DFT results

When CaMgMnO4F (space group C2/c) is calculated with r2SCAN+U, the conduction-band effective mass along b is 1.8 m0, the effective mass of electrons at an angle of 10° to the crystallographic a axis is 3.5 m0 and the electron effective mass at 10° from the normal to the ab plane is 8.8 m0.

We ran r2SCAN+rVV10 on CsSr2PuCl8 (space group Pmmm) and found that its conduction-band effective mass along b is 29 m0 and its effective electron mass in the a direction is 35 m0.

We ran r2SCAN on Na4RhPu3S8 (space group R-3m) and found that its m_e* in the ab plane is 0.51 m0 and its electron effective mass m_e* along the c direction is 0.93 m0.

We ran r2SCAN on La2ZnRuO6 (space group P21/m) and found that its m_e* at 5° from c is 9.0 m0, its conduction-band effective mass along b is 9.3 m0 and its m_n* at 5° to the bc-plane normal is 16 m0.

We ran r2SCAN on monoclinic NaAlSe2O8 (space group C2/m, no. 12) and found that its conduction-band effective mass along b is 0.43 m0, its m_n* at 17° to the bc-plane normal is 0.68 m0 and its m_e* at 17° from c is 0.76 m0.

When triclinic C14H12ClN5 (space group P-1, no. 2) is calculated with r2SCAN+rVV10, the electron effective mass at 20° from the normal to the ac plane is 9.3 m0, the effective mass of electrons at an angle of 20° to the crystallographic a axis is 12 m0 and the electron effective mass at 10° from the normal to the ab plane is 35 m0.

We ran r2SCAN on monoclinic NbAm3O6 (space group P21/c, no. 14) and found that its electron effective mass m_e* along the c direction is 19 m0 and its conduction-band effective mass along b is 23 m0.

We ran r2SCAN+rVV10 on La2MgTe4 (space group I-42d) and found that its m_e* in the ab plane is 0.86 m0 and its electron effective mass m_e* along the c direction is 0.64 m0.

We ran r2SCAN on PbWO3(SeO3) (space group P-1) and found that its electron effective mass at 12° from the b axis is 0.83 m0 and its effective mass of electrons at an angle of 12° to the crystallographic a axis is 1.1 m0.

When orthorhombic BiBa2TlS5 (space group Cmc21, no. 36) is calculated with r2SCAN+rVV10, the effective electron mass in the a direction is 0.16 m0, the electron effective mass m_e* along the c direction is 0.23 m0 and the conduction-band effective mass along b is 0.43 m0.

When monoclinic MoZnO4 (space group C2/c, no. 15) is calculated with r2SCAN+rVV10, the conduction-band effective mass at 6° from [10−1] is 2.3 m0, the conduction-band effective mass along b is 3.2 m0 and the conduction-band effective mass at 16° from [101] is 6.4 m0.

When monoclinic SnThTe3 (space group P21/m, no. 11) is calculated with r2SCAN+rVV10, the conduction-band effective mass along b is 0.58 m0, the [10−1]-direction electron mass is 1.3 m0 and the conduction-band effective mass at 5° from [101] is 2.6 m0.

When tetragonal OsCsO4 (space group I41/a, no. 88) is calculated with r2SCAN, the m_e* in the ab plane is 3.8 m0.

When triclinic CoCuRb2Br6 (space group P-1, no. 2) is calculated with r2SCAN+U+rVV10, the effective mass of electrons at an angle of 5° to the crystallographic a axis is 1.1 m0, the electron effective mass at 5° from the b axis is 1.4 m0 and the effective mass of electrons along the ab-plane normal is 13 m0.

When tetragonal IrMg2H5 (space group I4mm, no. 107) is calculated with r2SCAN, the m_e* in the ab plane is 0.63 m0 and the electron effective mass m_e* along the c direction is 0.41 m0.

We ran r2SCAN+rVV10 on tetragonal PbK2I2F2 (space group I4/mmm, no. 139) and found that its m_e* in the ab plane is 0.65 m0 and its electron effective mass m_e* along the c direction is 1.1 m0.

When Cs3Tb2YTe6 (space group C2/m) is calculated with r2SCAN+rVV10, the conduction-band effective mass along b is 0.41 m0, the effective electron mass in the a direction is 0.41 m0 and the effective mass of electrons along the ab-plane normal is 0.60 m0.

When WLi2O4-IV (space group C2/c, no. 15) is calculated with r2SCAN, the electron effective mass m_e* along the c direction is 4.3 m0 and the conduction-band effective mass along b is 4.8 m0.

When Al2O3 (space group C2/m) is calculated with r2SCAN, the m_n* at 16° to the bc-plane normal is 0.40 m0 and the electron effective mass perpendicular to that direction is 0.41 m0.

We ran r2SCAN on orthorhombic VPaO4 (space group Cmmm, no. 65) and found that its electron effective mass m_e* along the c direction is 2.0 m0, its effective electron mass in the a direction is 5.0 m0 and its conduction-band effective mass along b is 5.7 m0.

We ran r2SCAN+rVV10 on trigonal AlIn2NaCl6 (space group P-3m1, no. 164) and found that its m_e* in the ab plane is 0.43 m0 and its electron effective mass m_e* along the c direction is 5.4 m0.

We ran r2SCAN+U on 2H delafossite CoAgO2 and found that its m_e* in the ab plane is 0.73 m0 and its electron effective mass m_e* along the c direction is 0.63 m0.

We ran r2SCAN on monoclinic MgCa2Li4Si2N6 (space group C2/m, no. 12) and found that its conduction-band effective mass along b is 0.37 m0, its m_n* at 8° to the bc-plane normal is 1.1 m0 and its m_e* at 8° from c is 3.2 m0.

We ran r2SCAN+rVV10 on orthorhombic MgCuK2Cl5 (space group Cmc21, no. 36) and found that its effective electron mass in the a direction is 0.36 m0, its electron effective mass m_e* along the c direction is 0.44 m0 and its conduction-band effective mass along b is 0.49 m0.